clean TiN(100) surface, reaction [C4H9S]* + InMe3 → Me* + [C4H9S]InMe2 (InMe3 = trimethylindium) at a full inhibitor layer of butanethiol (bound by BuSH → C4H9S* + ½ H2; 5.6 per nm²), 1.78 nm² cell | optB88-vdW//r2SCAN+rVV10 (remark: not checked against measurements; from a constrained structure, not a true saddle; its electronic state is in doubt; the constraint may raise the top; the reference layer relaxed to a lower form) | surface reaction barrier starting from the adsorbed state 2.13 eV
amorphous HfO2 with 6.7 OH per 100 Å² of surface, reaction O-[C3H9Si]* + ZrCp(NMe2)3 → O-Zr(C5H5)(NMe2)2* + [C3H9Si]NMe2 (ZrCp(NMe2)3 = (cyclopentadienyl)tris(dimethylamido)zirconium) at a full inhibitor layer of (dimethylamino)trimethylsilane (bound by SiMe3(NMe2) + H* → SiC3H9* + C2H7N; 2.5 per nm²), 1.19 nm² cell | ωB97M-V//r2SCAN+rVV10 (remark: not checked against measurements; a higher saddle may lie on the way; from a constrained structure, not a true saddle; one patch of a glass that a learned potential made) | apparent barrier (transition state vs. separated reactants) 1.77 eV | surface reaction barrier starting from the adsorbed state 2.69 eV
amorphous SiO2 with 4.1 OH per 100 Å² of surface, reaction O-H* + Cu(dmap)2 → O-Cu(dmap)* + Hdmap (Cu(dmap)2 = bis(1-dimethylamino-2-propoxo)copper) at a full inhibitor layer of (dimethylamino)trimethylsilane (bound by SiMe3(NMe2) + H* → SiC3H9* + C2H7N; 2.8 per nm²), less one molecule per cell,, 1.45 nm² cell | optB88-vdW//r2SCAN+rVV10 (remark: not checked against measurements; an unconfirmed saddle; one patch of a glass that a learned potential made; the slab has a lower form) | apparent barrier (transition state vs. separated reactants) -0.46 eV | surface reaction barrier starting from the adsorbed state 0.97 eV
clean (110) surface of tungsten, reaction [C5H14NSi]* + Si(OH)(OtBu)3 → OH* + [C5H14NSi]Si(OtBu)3* (Si(OH)(OtBu)3 = tris(tert-butoxy)(hydroxy)silane) at a full inhibitor layer of (dimethylamino)trimethylsilane (bound by SiMe3(NMe2) → SiC5H14N* + ½ H2; 2.0 per nm²), less one molecule per cell,, 1.48 nm² cell, gas at 10 Pa | transition-state theory on r2SCAN+rVV10 (remark: not checked against measurements; from a constrained structure, not a true saddle; the final products' energy is unknown; with estimated vibrations) | log10 of net reaction events per site per second at 150 °C, disregarding competing reactions -31.8 | log10 of net reaction events per site per second at 250 °C, disregarding competing reactions -26.3 | log10 of net reaction events per site per second at 350 °C, disregarding competing reactions -22.7
clean (0001) surface of ruthenium, RuO4 adsorbed on a full inhibitor layer of (dimethylamino)dimethyl(octyl)silane (bound by SiMe2(nOct)(NMe2) → SiC12H28N* + ½ H2; 1.9 per nm²), 1.57 nm² cell | r2SCAN+rVV10 (remark: not checked against measurements; the adsorbed precursor is ionized, so this holds only at about one per cell; the inhibitors move aside, over an unknown barrier) | adsorption energy of the intact molecule, negative when bound -1.19 eV